formula  system  theory  remark  result
a-Ta$_2$O$_5$ slab with 4.7 surface OH per nm²  reaction HfCl4 → HfCl3* + Cl*, 1.27 nm² cell, gas at 10 Pa  transition-state theory on ωB97M-V//r2SCAN+rVV10  r2SCAN+rVV10 missed its lab check on sticking probabilities; an unconfirmed saddle; one patch of a glass that a learned potential made; the slab has a lower form; with estimated vibrations  log10 of the first-order rate constant for reaction of the adsorbed species, in s⁻¹, at 250 °C 7.9
elementary step cyclo[C(CH$_2$CH$_2$)CH(O)CHCHCHCH]* + O* -> cyclo[C(CH$_2$CH)CH(O)CHCHCHCH]* + OH* on the Ru(10$\bar{1}$1) surface  -  RPBE//rev-vdW-DF2  not checked against measurements  reaction energy at infinite separation of the adsorbed species 0.32 eV
gas-phase dissociation i-C3F7CN⁻ (much stretched) → CF3CFCN + CF3⁻  parent molecule: heptafluoroisobutyronitrile  ωB97M-V//ωB97X-D3(BJ)  not checked against measurements  energy change on dissociation at 0 K 2.88 eV
amorphous In$_2$O$_3$ (a-In$_2$O$_3$)  O atom (bonded to 4 In; 3.43 Å from the defect) at an O vacancy holding one H (charge -1; as H on metal; the missing O was bonded to 3 In; nearest metals In at 1.8 Å, In at 1.9 Å, In at 2.2 Å, In at 3.5 Å and In at 3.5 Å)  LAK on r2SCAN geometries  such values missed their lab check; a learned potential made the glass; it may ionize in a larger cell; metals trap two of the electrons, and in HSE06 such forms are almost never as stable as charge +1  ¹⁷O NMR quadrupolar coupling parameter C_Q 1.88 MHz
Mo (110), bare  reaction Mo(PhEt)2 → C16H19Mo* + H* (by C-H scission; Mo(PhEt)2 = bis(ethylbenzene)molybdenum) at a full inhibitor layer of 3-hexyne (bound by hexyne → C6H9* + ½ H2; 3.3 per nm²), less one molecule per cell,, 1.54 nm² cell  r2SCAN+rVV10  -  net Bader charge of the reacting Mo atom at the TS 0.17 e; net Bader charge of the reacting C atom at the TS -0.27 e; net Bader charge of the reacting H atom at the TS -0.21 e
gas-phase ion-pair formation e⁻ + Sn(NHMe)(NEtMe) → Sn(NHMe)⁻ + NEtMe⁺ (rearranged) + e⁻  -  B2GP-PLYP-D3(BJ)//ωB97X-D3(BJ)  not checked against measurements  thermochemical threshold E$_{th}$(0 K) 7.35 eV
AlN  phosphorus incorporated on the aluminum sublattice, charge +1, spin 1/2, about Cs symmetry, nucleus: N with 1 P at 1.75 Å and 3 Al at 1.93 to 1.96 Å, 1.75 Å from the atom with the most spin  r2SCAN on HSE06 geometries  this charge is never the stable one  e²Qq/h (¹⁴N) 2.33 MHz; spin-up minus spin-down electron count in the atom's Voronoi cell 0.088 electrons
fluorinated β-Ga2O3(010), with 11.6 F per nm²  reaction Ga* + F* + SiI4(g) → GaI* + SiFI3(g) at a top Ga atom (originally bonded to 3 F and 2 O), 1.37 nm² cell  RPBE//r2SCAN+rVV10  not checked against measurements; the surface is metastable, as it has a lower form  reaction energy of the ligand's uptake -0.97 eV
gaseous CuHF  name: fluorohydridocopper  B2GP-PLYP-D3(BJ)//ωB97X-D3(BJ)  not checked against measurements  first vertical ionization energy 11.77 eV; adiabatic ionization energy (AIE) including structural rearrangement of the cation 6.61 eV; E(neutral) − E(anion) with both at the neutral equilibrium geometry 3.54 eV; AEA 3.56 eV; first VDE of the corresponding monoanion 3.68 eV
reaction IrCl2(NH2)(g) + e⁻ → IrCl2(g) + NH2⁻(g)  -  ωB97M-V//ωB97X-D3(BJ)  not checked against measurements  thermochemical threshold E$_{th}$(0 K) 1.86 eV
the aqueous conversion of [Zn(C2H8N2)(OH)(H2O)2]⁺ (distorted trigonal bipyramidal, singlet, ligand bound by 2 amine N) to [Zn(C2H8N2)(OH)(H2O)]⁺ (tetrahedral, singlet, ligand bound by 2 amine N)  balanced by liquid water; ligand, in any protonation state: ethylenediamine  r2SCAN-D4/SMD//B3LYP-D4 with no outer waters  not checked against measurements  standard-state Gibbs free energy change (25 °C) -4.0 kJ mol⁻¹
stepped H-terminated 4H-SiC(0001) surface with bilayer-high steps  reaction SiH2Cl2(g) + H* → SiH2Cl* + HCl(g) (exchange with a surface group; the two bonds swap partners) at a surface C atom at a step's edge, 2.62 nm² cell  ωB97M-V//r2SCAN+rVV10  not checked against measurements  adsorption energy before reaction (negative if bound) -0.38 eV; energy change on going from the separated reactants to the separated products 1.08 eV; reaction energy ΔE, separated reactants → adsorbed products (before desorption) 0.89 eV; product desorption energy 0.18 eV
ligand-exchange pathway from MoF$_5$ + Si$_2$H$_6$ to MoHF$_4$ + SiH$_3$SiH$_2$F in the gas phase  -  ωB97X-D3(BJ)  -  length of the reacting Mo–F bond in the first reactant 1.81 angstrom; Mayer bond order in reactant 1 of the Mo–F bond involved in the reaction 0.96; atomic charge of Mo in the first reactant from Hirshfeld population analysis 1.08 e; r(Si-H) for the reacting bond of reactant 2 1.49 angstrom; second-reactant Mayer bond order for the Si–H bond that undergoes reaction 0.95; Hirshfeld partial charge on Si at the reaction site of the second reactant 0.2 e
one Cu atom on a free-standing trigonal-prismatic (1H) WS$_2$ monolayer missing one S atom from its upper face  -  rev-vdW-DF2 on r2SCAN+rVV10 geometries  not checked against measurements  through-layer migration barrier for an atom landing on the upper face, relative to its landing site 5.62 eV; E$_b$(bottom→top) through the sheet, referenced to the landing site 4.32 eV
NH$_3$ adsorbed on α-cristobalite SiO$_2$(101) with 4.9 F per nm²  coverage 0.61 per nm², intact  CCSD(T)-corrected RPA+rSE//r2SCAN+rVV10  not checked against measurements  adsorption energy (negative if bound) -0.28 eV
amorphous 2:2:1 indium-gallium-zinc oxide  O atom (bonded to 1 In, 1 Ga and 1 Zn at 1.84 to 2.05 Å) (the lower in coupling of 2 such), defect-free, quenched sample 6  LAK on r2SCAN geometries  such values missed their lab check; a learned potential made the glass  ¹⁷O NMR quadrupolar coupling parameter C_Q 4.85 MHz
Si(001)-(2×1):H surface with SB steps of the rebonded type, bare only at the reaction site  reaction SiH3Cl(g) → SiH3* + Cl* (dissociative adsorption) at the two atoms of the upper terrace's last dimer (bare Si and bare Si), 4.73 nm² cell  HSE06-D3(BJ)//r2SCAN+rVV10 with a CCSD(T) cluster correction  not checked against measurements  adsorption energy before reaction (negative if bound) -0.26 eV; E(product) − E(separated reactants) -2.25 eV
5-atom Cu cluster on bare hexagonal La2O3(0001)  lowest form found, unreacted with the surface  GGA-PBEsol  the same calculation in r2SCAN+rVV10 missed its lab check  average adatom–adatom binding energy per atom of the cluster, isolated-adatom reference (positive = attractive) 1.41 eV; dissociation energy for loss of one atom as an isolated adatom 1.71 eV; formation energy per atom relative to the bulk metal 1.41 eV; binding energy per atom relative to free atoms (positive = bound) 2.66 eV; reaction energy for dissociation into adsorbed fragments of 3 and 2 atoms 1.79 eV
an isolated pair of neutral Mo and Sb atoms  lowest electronic state found, positive if the Sb end is positive  scalar-relativistic r2SCAN  -  μ at 0.35 Å separation -1.92 D; μ at 0.4 Å separation -1.55 D; μ at 0.45 Å separation -2.54 D; μ at 0.5 Å separation -4.02 D; μ at 0.6 Å separation -0.27 D; μ at 0.7 Å separation -0.27 D
amorphous In-Ga-Zn oxide (In:Ga:Zn = 4:1:1)  In atom (bonded to 6 O; 3.93 Å from the defect) at an O vacancy (charge +2; the missing O was bonded to 2 In and 1 Ga; nearest metals In at 2.1 Å, In at 2.2 Å, Ga at 2.2 Å, In at 3.2 Å and In at 3.9 Å)  HSE06 on r2SCAN geometries  such values missed their lab check, which had only other elements; a learned potential made the glass  ¹¹⁵In quadrupolar coupling constant C_Q -301 MHz
pair of neutral Kr and Bi atoms in vacuum  lowest electronic state found  scalar-relativistic r2SCAN  -  HOMO energy at 2.4 Å -3.68 eV; HOMO energy at 2.6 Å -3.73 eV; HOMO energy at 2.8 Å -4.26 eV; HOMO energy at 3 Å -4.66 eV; HOMO energy at 3.25 Å -5.02 eV; HOMO energy at 3.5 Å -5.25 eV
MoO$_2$Br$_2$ + SiH$_4$ → MoO(SiH$_3$)(OH)Br$_2$ (addition, gas phase)  -  r2SCAN-D4//ωB97X-D3(BJ)  not checked against measurements  Δ‡H at 298 K (singlet PES, referenced to separated reactants) 167.4 kJ mol⁻¹
F-43m 3C-SiC with Sb impurities filling 3.12% of the Si sites (N_Sb = 1.5×10²¹ cm⁻³)  periodic array of neutral dopants, at the undoped r2SCAN lattice, no spin-orbit coupling  LAK on r2SCAN geometries  not checked against measurements  Fermi level referenced to the CBM in the charged, jellium-compensated undoped cell with as many conduction electrons 0.631 eV
reduced-density amorphous InGaZnO$_4$ (ρ = 5.24 g cm⁻³)  O atom (neighbours Ga at 1.86 Å (which has 4 O), Ga at 2.02 Å (5 O), In at 2.24 Å (6 O), In at 2.37 Å (5 O); 3.37 Å from the defect) at an O vacancy (charge 0; the missing O was bonded to 2 Ga and 1 Zn; nearest metals Zn at 1.5 Å, Ga at 1.5 Å, Ga at 2.6 Å, In at 3.3 Å and In at 3.8 Å)  r2SCAN ΔSCF  not checked against measurements; a learned potential made the glass; includes a lasting rearrangement of the glass  O 1s core-level shift (CLS) from the mean O binding energy in the pristine film -0.15 eV